Computed values

[r2SCAN meta-GGA] Ag3NiIn2 (#6): ω_max(Γ) of the simulation cell = 183.5 cm^-1
[PET-MAD-S 1.6 (machine-learned potential)] Ge5S2Se3 (I4/mmm) (remark: without LO-TO splitting): highest-frequency Γ mode without LO–TO splitting = 213 cm^-1
[DFT-LDA] Mg3AuZn2 (#123) (remark: doubtful: it includes the strain energy of another functional's geometry): formation enthalpy = -0.26 eV/atom
[r²SCAN+D3(BJ)] Al2AsPSe8 (C2) (remark: doubtful: it relaxed to a cell whose proportions differ from the given one's by over 8%): directionally averaged hole effective mass (harmonic mean) = 0.826 m_e, modulus of rigidity (Hill average) = 8.98 GPa, Hill Young's modulus E_H = 22.99 GPa, Poisson's ratio from the Hill-averaged bulk and shear moduli = 0.280, longitudinal acoustic velocity (polycrystalline average) = 2.689 km s⁻¹
[HSE06+D3(BJ)] BiSbOS2 (#129), +3% (001) biaxial strain: calculated minimum direct band gap = 0.693 eV
[GGA-PBEsol] BaY2O3 (#12): average Y-site bond length (6 nearest neighbors) = 2.364 angstrom
[r2SCAN meta-GGA] Nb3IrNi2 (#123): cell volume per atom = 14.7 Å3/atom
[r2SCAN meta-GGA] Ba3SiS4O (R3m): unit-cell parameter a = 9.287 angstrom, length of lattice vector c = 10.14 angstrom, D_calc = 3.842 g cm⁻³, average nearest-neighbor distance ⟨d_NN⟩ = 2.342 angstrom, ⟨d_NN⟩ for S = 2.389 angstrom
[GGA-PBEsol] NiPdAu2In8 (I4/mmm), on the lattice of NiPdAu2Sn8 (remark: without LO-TO splitting): highest-frequency Γ mode without LO–TO splitting = 161 cm^-1
[PET-OMAD-S (machine-learned potential)] Cd2Sn2P3Sb (#5): formation enthalpy = -0.04 eV/atom
[r2SCAN meta-GGA] WAlSeS3 (#38): formation enthalpy = -0.60 eV/atom
[PET-OMAD-S (machine-learned potential)] Ti3Mo2Ge3C8 (#156): modulus of rigidity (Hill average) = 63.84 GPa, Hill Young's modulus E_H = 170.9 GPa, elastic modulus C11 = 275.9 GPa, elastic modulus C12 = 119.3 GPa, elastic modulus C13 = 119.1 GPa, elastic modulus C33 = 326.6 GPa
[rMS-RPBEl] As4Se3 (#166) (remark: doubtful: it includes the strain energy of another functional's geometry): formation enthalpy = -0.01 eV/atom
[r2SCAN meta-GGA] GeSi2 (#164), +1% (0001) biaxial strain: calculated minimum direct band gap = 1.287 eV
[GGA-PBEsol] Mg3Sc4Ti (#123): elastic modulus C33 = 74.64 GPa, elastic modulus C44 = 54.39 GPa, Poisson's ratio from the Hill-averaged bulk and shear moduli = 0.254, longitudinal acoustic velocity (polycrystalline average) = 5.898 km s⁻¹, v_t (polycrystal) = 3.386 km s⁻¹, θ_D from elastic constants = 399.4 K
[PBEsol+SOC] Hf4N (Pm-3m): average DOS within approximately ±0.2 eV of the Fermi level = 0.867 states/eV per atom